DFT-r2SCAN gives BaCuSn3 (I4mm) a n(Sn 5p) per atom summed over filled states of 2.9 and a DOS-weighted average of E − E_F over occupied Sn 5p states of -3.00 eV.
r2SCAN+rVV10 predicts that Ba5AlAt5 (C2/m) has an average Bader charge of Ba of 1.26 e, an average Bader charge of Al of -2.17 e and an average Bader charge of At of -0.82 e.
DFT-r2SCAN gives Au8Ga2Ge (gold gallium germanide) (C2/m) an interband part of Im ε(ω) at a photon energy of 0.5 eV of 126, an interband part of Im ε(ω) at a photon energy of 0.75 eV of 86, an interband part of Im ε(ω) at a photon energy of 1 eV of 62, an interband part of Im ε(ω) at a photon energy of 1.25 eV of 48, an interband part of Im ε(ω) at a photon energy of 1.5 eV of 35 and an interband part of Im ε(ω) at a photon energy of 2 eV of 19.
DFT-r2SCAN predicts that BaRhO3 (barium rhodate) (P63/mmc) has an average spin moment per Rh atom including induced moments of 0.46 μB.
DFT-r2SCAN predicts that BaGa2Si2 (barium gallium silicide) (Cmcm) has an interband part of Im ε(ω) at a photon energy of 3 eV of 26 and an interband part of Im ε(ω) at a photon energy of 5 eV of 7.6.
DFT-r2SCAN predicts that TlBa2PaO6 (thallium barium protactinium oxide) (C2/m) has a d_NN(Pa–O) of 2.16 Å, a d_NN(Tl–O) of 2.27 Å and a d_NN(Ba–O) of 2.69 Å.
DFT-r2SCAN predicts that La2Pd intermetallic (Pnma) has a principal EFG component V_zz at the Pd site of 8.06 ×10²¹ V/m², a palladium electric field gradient (EFG) asymmetry parameter of 0.46, a magnitude of the Pd quadrupole coupling constant of 129 MHz and a highest ν_NQR(Pd) of 37.1 MHz.
r2SCAN shifted to the HSE06 gap predicts that Na4Zr5O12 (sodium zirconium oxide) (P-3m1) has a direct absorption edge (α = 1 μm⁻¹) of 4.96 eV, a calculated excess of the optical onset over the energy gap of 0.96 eV, a direct absorption edge (α = 10 μm⁻¹) of 5.93 eV, an absorption coefficient at 589 nm from direct transitions of 0.00 per μm and an ideal PCE at 0.5 μm absorber thickness (direct transitions only) of 0.0 %.